1. ordered BaS$_{0.25}$Se$_{0.75}$ (space group R$\bar{3}$m, No. 166): PBEsol harmonic mean of the directional hole effective masses 0.490 m₀, isotropic shear modulus μ (Hill approximation) 23.50 GPa, Young's modulus (Voigt–Reuss–Hill average) 59.36 GPa, c$_{11}$ 71.22 GPa, c$_{12}$ 22.99 GPa
2. Pb4SnSe2Te3 (space group Imm2): r2SCAN+rVV10 (remark: doubtful) harmonic mean of the directional hole effective masses 0.105 m₀
3. Ag$_{2}$AuF$_{6}$Ga (space group C2/m, No. 12): r2SCAN+D3(BJ)-ATM harmonic mean of the directional hole effective masses 2.495 m₀
4. BiKSr (space group P6$_{3}$/mmc, No. 194): r2SCAN harmonic mean of the directional hole effective masses 0.091 m₀
5. ordered Rb$_{0.5}$Na$_{0.5}$HgBr$_{3}$ (space group R$\bar{3}$, No. 148): HSE06 (remark: doubtful) harmonic mean of the directional hole effective masses 1.651 m₀
6. Cu$_{2}$O$_{2}$SSeY$_{2}$ (space group Imma, No. 74): HSE06 harmonic mean of the directional hole effective masses 0.667 m₀, excess enthalpy over a mechanical mixture of P4/nmm YCuOSe and P4/nmm YCuOS 4.036 meV/atom
7. ScOCl (scandium oxide chloride) (space group Pmmn, No. 59), 2D form, layer number N = 1: HSE06+D3 (remark: doubtful: two programs disagree under rVV10) harmonic mean of the directional hole effective masses 1.765 m₀
8. InSeF (space group C2/m): r2SCAN+D3(BJ) harmonic mean of the directional hole effective masses 0.690 m₀
9. MgO$_{8}$Sn$_{7}$ (space group Amm2, No. 38): rev-vdW-DF2 harmonic mean of the directional hole effective masses 2.193 m₀
10. ordered Mg$_{0.2}$Zn$_{0.8}$S$_{0.6}$Te$_{0.4}$ (space group R3m, No. 160): OFR2 harmonic mean of the directional hole effective masses 0.381 m₀
11. C$_{2}$CuF$_{6}$O$_{6}$S$_{2}$ (space group P$\bar{1}$, No. 2), 2D form, layer number N = 1: rVV10 harmonic mean of the directional hole effective masses 2.705 m₀, maximum local spin moment 0.679 μB
12. ordered GaTe$_{0.5}$S$_{0.5}$ (space group C2/m, No. 12): MGGAC harmonic mean of the directional hole effective masses 0.460 m₀
13. At$_{2}$Cs$_{2}$ORb$_{2}$ (space group I4/mmm, No. 139): optB86b-vdW (remark: doubtful) harmonic mean of the directional hole effective masses 1.572 m₀
14. BiSbSc$_{2}$Te$_{6}$ (space group Pm, No. 6): r2SCAN+rVV10 harmonic mean of the directional hole effective masses 0.722 m₀
15. CdGa4P4S (space group Cm): r2SCAN harmonic mean of the directional hole effective masses 0.263 m₀
16. Y3ScAl4O12 (space group Pm): r2SCAN harmonic mean of the directional hole effective masses 1.130 m₀, isotropic shear modulus μ (Hill approximation) 124.7 GPa, Young's modulus (Voigt–Reuss–Hill average) 313.5 GPa, excess enthalpy over a mechanical mixture of Pnma ScAlO$_{3}$ and Pnma YAlO$_{3}$ 13.14 meV/atom, Poisson's ratio from the Hill-averaged bulk and shear moduli 0.257, aggregate compressional wave velocity V$_{P}$ 8.654 km s⁻¹
17. half-Heusler HfPtPb (space group F-43m): LDA harmonic mean of the directional hole effective masses 0.248 m₀
18. Ba$_{2}$F$_{2}$Na$_{2}$SSe (space group Imma, No. 74): vdW-DF2 harmonic mean of the directional hole effective masses 1.121 m₀
19. HfPt$_{2}$S$_{2}$Se$_{4}$ (space group C2/m, No. 12): MS-PBEl (remark: doubtful) harmonic mean of the directional hole effective masses 0.740 m₀
20. ordered Cs$_{1.5}$Rb$_{0.5}$AuP (space group Pm, No. 6): PBEsol harmonic mean of the directional hole effective masses 0.903 m₀
21. Ga$_{2}$MgTe$_{4}$ (space group I$\bar{4}$2m, No. 121): PBEsol harmonic mean of the directional hole effective masses 0.208 m₀, isotropic shear modulus μ (Hill approximation) 14.64 GPa, Young's modulus (Voigt–Reuss–Hill average) 37.95 GPa, c$_{11}$ 49.98 GPa, c$_{12}$ 36.19 GPa
22. CaCuTeF (space group P4/nmm): r2SCAN (remark: doubtful) harmonic mean of the directional hole effective masses 0.536 m₀
23. ordered Sn$_{0.75}$Si$_{0.25}$O$_{2}$ (space group P3, No. 143): PBEsol (remark: doubtful) harmonic mean of the directional hole effective masses 4.290 m₀
24. SrCaGe (space group F-43m): TASK harmonic mean of the directional hole effective masses 0.796 m₀